Computed values

| formula | space group | system | experiment | method | remark | result |
|---|---|---|---|---|---|---|
| Cu2LaSrAs2 | P-3m1, #164 | (11-20) surface plane, 6.2 Å thin film | - | HSE06 | - | mean density of states in a window of roughly ±0.2 eV centred on E_F 0.390 states/eV per atom |
| K5RbP2 | P3m1, #156 | - | - | HSE06 | - | atomic volume 36 Å³/atom |
| ZnCd2SeTe2 | Cmc21, #36 | (100) surface plane, 6.6 Å thin film | - | LDA | - | ionisation energy 5.7 eV |
| Ni5Mn | - | (10-10)-oriented film, ~7 Å slab cut parallel to {11-20} of the hexagonal parent structure, with Pt occupying the outermost Ni sites | - | BLYP | - | mean density of states in a window of roughly ±0.2 eV centred on E_F 1.555 states/eV per atom; spin polarization near E_F -15.78 %; maximum atom-resolved spin moment 3.100 Bohr magnetons |
| Cu2BaSi | R-3m, #166 | neutral antisite Si on the Cu sublattice (Si_Cu), calculated in a cell of 32 atoms | - | GAM | - | mean density of states in a window of roughly ±0.4 eV centred on E_F 0.413 states/eV per atom |
| MgKRbH4 | I4mm, #107 | - | - | r2SCAN-L | - | conduction-band effective mass 0.49 mₑ |
| LiNbO3-type TiMgO3 | - | - | TiMgO3 (R-3): band gap 3.7 eV (298 K) | LDA | - | calculated max. energy gap near E_F 3.414 eV; calculated HOMO-LUMO energy gap ΔE_HL 3.414 eV |
| Al5RhY | P4/mmm, #123 | Cd-on-Al substitution (Cd_Al) (12-fold site), x_Cd = 2.5% | - | HISS | doubtful: the k-mesh, or the interpolation on it, may be too coarse | mean density of states in a window of roughly ±0.4 eV centred on E_F 0.197 states/eV per atom |
| AlZn2La3 | P4/mmm, #123 | (110) surface plane, 5.2 Å thin film | - | r2SCAN+SOC | - | calculated energy gap 0.0 eV |
| Cd3MgS2Se2 | R3m, #160 | (11-20) surface plane, 8.4 Å thin film | - | r2SCAN+D3(BJ)-ATM | - | ionisation energy 6.2 eV |
| Ti6NO2 | P-31m, #162 | - | - | r2SCAN+D3(BJ) | - | formation energy from the elements -1.8 eV/atom |
| Al3GaSc12 | P4/mmm, #123 | neutral missing Sc atom (V_Sc) (site 5 of 5), calculated in a cell of 32 atoms | - | LDA | - | mean density of states in a window of roughly ±0.4 eV centred on E_F 1.300 states/eV per atom |
| Cd3ZnMg4Te8 | C2, #5 | - | - | SCAN+rVV10 | - | conduction-band effective mass 0.15 mₑ |
| Zr2Ir6B | Fm-3m | - | - | MACE-MPA-0 (machine-learned potential) | - | atomic volume 15 Å³/atom |
| AlCu6 | R-3m, #166 | - | - | r²SCAN | - | a 2.594 Å; c 43.10 Å; volumetric mass density 8.096 g/cm³; average distance from each atom to its closest neighbor 2.533 Å; closest atom–atom distance 2.518 Å |
| ZnCd3Se3Te | R3m, #160 | neutral missing Te atom (V_Te), 32-site supercell, all Δμ = 0 relative to the elemental phases | - | PBEsol | - | formation energy 2.2 eV |
| Sr2K2STe2 | Immm, #71 | - | - | BEEF-vdW | - | formation energy from the elements -1.5 eV/atom |
| AmOCl | P4/nmm, #129 | (100) surface plane, 3.9 Å thin film | - | HSE06 | doubtful | CBM depth below vacuum 3.6 eV |
| Ti3VC3N | R3m, #160 | - | - | r²SCAN | - | a 3.013 Å; c 29.43 Å |
| SnBa4P | P4/mmm, #123 | (101) surface plane, 4.6 Å thin film | - | r²SCAN | - | average distance from each atom to its closest neighbor 3.451 Å; separation of the film's two opposite outermost atomic planes 2.695 Å; closest atom–atom distance 3.388 Å |
| wolframite-type NiMoO4 | P2/c | C substituting for O (next to 2 Mo and 1 Ni), 1 in 32 | - | r²SCAN | not the ground state | a 4.573 Å; lattice parameter b 5.684 Å; c 4.910 Å; relative change in mean atomic volume 1.317 % |
| CdPb2STe2 | P-3m1, #164 | (11-20) surface plane, 13.0 Å thin film | - | optB86b-vdW | doubtful: it includes the strain energy of another functional's geometry | specific surface energy 0.5 J/m^2 |
| BiLaRb2S4 | P2/m, #10 | Ti-on-La substitution (Ti_La), 1 in every 4 substituted | - | HISS | doubtful | calculated max. energy gap near E_F 2.772 eV |
| Ga5PtSc3 | P-62m, #189 | - | - | PBEsol | - | bulk elastic modulus 111 GPa |